Computed values

formula; space group; case; theory; remark; result
an isolated pair of neutral O and Hg atoms; -; lowest electronic state found, spin-unrestricted; scalar-relativistic r²SCAN; -; "net number of unpaired spins (0.5 Å apart) 0.00; net number of unpaired spins (0.6 Å apart) 0.00; net number of unpaired spins (0.7 Å apart) 0.00; net number of unpaired spins (0.8 Å apart) 0.00; net number of unpaired spins (0.9 Å apart) 0.00; net number of unpaired spins (1 Å apart) 0.00"
baddeleyite (zirconium dioxide); -; pair made of a vacancy on the O sublattice and a H interstitial, charge -2, spin 1/2, on the O site with 4 Zr at a mean 2.21 Å, about C1 symmetry, nucleus: Zr with 1 H at 2.07 Å and 6 O at 2.07 to 2.31 Å, 3.27 Å from the atom with the most spin; r²SCAN on HSE06 geometries; -; net spin on the atom (in its Voronoi cell) 0.098 electrons
[VO(O2)(OH)2]⁻ dissolved in water; -; "roughly square pyramidal, singlet, ligand bound by 2 O; ligand, in any protonation state: peroxide"; ωB97M-V/SMD//B3LYP-D4 with no outer waters; -; "lowest Wiberg bond order from V to the ligand's O 0.69; highest Wiberg bond order from V to the ligand's O 0.70; Wiberg bond order from V to oxo 1.87; Wiberg bond order from V to hydroxide 0.80"
substitutional defect In_W in an unsupported 2H-WSe2 sheet one monolayer thick; -; -; rev-vdW-DF2; -; most stable charge with Fermi level in mid gap 0.00 e
the aqueous equilibrium [MoO2Cl2(H2O)2] ⇌ [MoO2Cl2(OH)(H2O)]⁻ + H⁺; -; -; ωB97M-V/C-PCM//B3LYP-D4 with no outer waters and a literature proton hydration energy; the same calculation in ωB97M-V/SMD missed its lab check; pKa at 25 °C -2.8
diamond (carbon); -; N interstitial, in the lowest form on its migration path; HSE; the same calculation in r2SCAN missed its lab check; relaxation volume (charge 0) 9.7 Å³
Be + P system (two neutral atoms in free space); -; lowest electronic state found, relative to the separate atoms; scalar-relativistic MP2; not checked against measurements; "interaction energy (0.7 Å apart) 71.31 eV; interaction energy (0.8 Å apart) 47.30 eV; interaction energy (0.9 Å apart) 32.61 eV; interaction energy (1 Å apart) 22.62 eV; interaction energy (1.1 Å apart) 15.27 eV; interaction energy (1.2 Å apart) 9.860 eV"
a shorted capacitor of polar (Pca21) Hf0.5Zr0.5O2 (001) between Ti-ended TiN(111) electrodes; -; 8 cation planes thick, ordered alloy, rock-salt TiN strained to fit the film, abrupt single-domain model, polarization counted from cubic fluorite, with 1/6 O removed for each outermost cation at its top interface, at the bottom electrode; PBEsol with a finer k-mesh on r²SCAN+rVV10 geometries; "the same calculation in r2SCAN+rVV10 missed its lab check; a band edge is near the Fermi level in r2SCAN+rVV10, so carriers may spill into the film; includes any change in the interface's bonding"; change in the electron barrier on polarization switching (pointing away from the electrode minus toward it) 0.25 eV
[ZrF(OH)4(H2O)]⁻ dissolved in water; -; distorted octahedral, singlet; B3LYP-D4/C-PCM with no outer waters; -; highest harmonic wavenumber 3844 cm-1
amorphous In-Ga-Zn-O (In:Ga:Zn = 3:1:1); -; "O atom (bonded to 3 Ga; 1.79 Å from the defect) at interstitial H (charge -1; as a hydroxyl; nearest metals Zn at 2.3 Å, Zn at 2.4 Å, Ga at 2.5 Å, Ga at 2.6 Å and In at 2.6 Å)"; HSE06 on r²SCAN geometries; "such values missed their lab check; a learned potential made the glass; it may ionize in a larger cell; metals trap two of the electrons, and in HSE06 such forms are almost never as stable as charge +1"; quadrupole coupling C_Q of ¹⁷O 4.78 MHz
one N atom replacing C in the vicinity of the SiO2/4H-SiC(11-20) interface; -; 2.4 Å into the 4H-SiC from interface 1; r²SCAN; "one site in one model; shallow levels aren't counted"; "stable charge with the Fermi level at the VBM of 4H-SiC 1 e; stable charge with the Fermi level at the CBM of 4H-SiC -1 e"
bare Co(0001); -; "reaction MoO2Cl2 → MoOCl2* + O* at a full inhibitor layer of acetylacetone (enol) (bound by Hacac → C5H7O2* + ½ H2; 2.7 per nm²), 1.47 nm² cell, gas at 10 Pa"; transition-state theory on rev-vdW-DF2//r²SCAN+rVV10; "not checked against measurements; from a constrained structure, not a true saddle; the adsorbed precursor is ionized, so this holds only at about one per cell; the inhibitors move aside, over an unknown barrier; the product can fall back, so it assumes a further step that takes 1 s; the top may be a constrained point on the way into the layer; with estimated vibrations"; "log10 of the net rate per site in s⁻¹, ignoring competing reactions (250 °C) -9.4; log10 of the net rate per site in s⁻¹, ignoring competing reactions (400 °C) -10.3; log10 of the net rate per site in s⁻¹, ignoring competing reactions (550 °C) -10.8"
β-gallium(III) oxide; -; Mg substitutional on Ga, charge +1, spin 1, on the Ga site with 6 O at a mean 2.00 Å, about C1 symmetry, nucleus: Ga with 4 O at 1.82 to 1.90 Å, 4.3 Å from the atom with the most spin, mean of 2 alike; DD-PBE0 on HSE06 geometries; the isotropic part lacks core polarization; "isotropic ⁶⁹Ga hyperfine coupling a -20.8 MHz; axial ⁶⁹Ga hyperfine coupling b (A∥ = a + 2b) 0.34 MHz"
monoclinic IGZO (InGaZnO4); P2/m; Pt substitutional on Ga, Ga and Zn ordered in rows, charge 0, spin 1/2, about Cs symmetry, nucleus: Pt with 5 O at 2.02 to 2.18 Å, part of the defect and with the most spin; DD-PBE0 on HSE06 geometries; "transition-metal guests' couplings missed their lab check; the orbital term is left out, and may be large"; axial ¹⁹⁵Pt hyperfine coupling b (A∥ = a + 2b) 244 MHz
the reaction CHNC(CH3)NC* → CH3C(N)NC* + CH* on Ir(111); -; -; rev-vdW-DF2; not checked against measurements; reaction energy (each species adsorbed separately) 0.06 eV
bare (0001) surface of α-Al2O3; -; "Si atom (in C3H9OSi; bonded to O and 2 C, and to O of the surface) of reacted SiMe3(OMe) (split into C3H9OSi (on Al and O) and CH3 (on Al)), coverage 0.73 per nm²"; PBEsol ΔSCF on r²SCAN+rVV10 geometries; "not checked against measurements; other products may be lower"; core-level Si 2p3/2 binding-energy shift (relative to Si bonded to O and 3 C in gaseous SiMe3(OMe)) 0.83 eV
gaseous MoF6; -; name: molybdenum hexafluoride; ωB97X-D3(BJ); -; "zero-point energy 0.403 eV; lowest harmonic wavenumber 122 cm-1; highest harmonic wavenumber 774 cm-1"
Zr3O; P6322; r2SCAN structure; r²SCAN; -; "ballistic conductance per area (across the (0001) plane) 0.506 ×10¹⁵ S/m²; ballistic conductance per area (across the (10-10) plane) 0.234 ×10¹⁵ S/m²; ballistic conductance per area (across the (11-20) plane) 0.236 ×10¹⁵ S/m²; ballistic conductance per area (across the (10-11) plane) 0.414 ×10¹⁵ S/m²"
otherwise H-covered GaN(0001); -; "reaction SiH4(g) + NH2* → NH(SiH3)* + H2(g) (exchange with a surface group; the two bonds swap partners) at a surface Ga atom, H on three top atoms in four, a neighbouring Ga bears H, 1.05 nm² cell"; ωB97M-V//r²SCAN+rVV10; "not checked against measurements; a higher saddle may lie on the way; the saddle covers only a later part of the step; the surface rearranged as it relaxed"; "activation barrier (from the start of the path) 1.46 eV; transition-state energy (relative to the separated reactants) -0.29 eV; reverse barrier (from the adsorbed products) 0.55 eV"
alpha-quartz silicon dioxide; -; pair made of an As substitutional on Si and a vacancy on the Si sublattice, charge 0, spin 1/2, about C1 symmetry, nucleus: O with 1 O at 1.33 Å and 1 Si at 1.69 Å, part of the defect, 1.33 Å from the atom with the most spin; HSE; -; "isotropic ¹⁷O hyperfine coupling a -25.4 MHz; axial ¹⁷O hyperfine coupling b (A∥ = a + 2b) -49.3 MHz; quadrupole coupling eQVzz/h of ¹⁷O -12.9 MHz; field-gradient asymmetry η 0.23; net spin on the atom (in its Voronoi cell) 0.259 electrons; net s spin on the atom (in its PAW sphere) 0.004 electrons"
sphalerite-structure GaN:(Zn,Ta) with 8.33 at.% Zn and 4.17 at.% Ta relative to all cations; -; stress-free, one quasi-random Ga42Zn4Ta2N48 cell; HSE06 on r²SCAN+rVV10 geometries; not checked against measurements; energy relative to the wurtzite phase 53.8 meV per formula unit
the gas-phase ion-pair formation e⁻ + α-terpinene → C9H13⁺ (SMILES C[CH]C1=CC=C(C)CC1) + CH3⁻ + e⁻; -; parent molecule: 1-isopropyl-4-methyl-1,3-cyclohexadiene; PBE0-D3(BJ)//ωB97X-D3(BJ); not checked against measurements; thermochemical threshold energy at 0 K 8.99 eV
gaseous Mo(NtBu)2Cl⁻; -; anion of: bis(tert-butylimido)chloromolybdenum; ωB97M-V//ωB97X-D3(BJ); -; ground-state spin multiplicity 1
reaction RuF(CO)3(g) + e⁻ → Ru(CO)3⁺(g) + F⁻(g) + e⁻; -; -; B2GP-PLYP-D3(BJ)//ωB97X-D3(BJ); not checked against measurements; thermochemical threshold energy at 0 K 8.37 eV